First-principles data

r2SCAN+rVV10, harmonic run on AgIn3Sb2Te2 (P-4m2) finished: r2SCAN+vdW rms vibrational amplitude of Te per Cartesian direction at 298 K = 0.1341 Å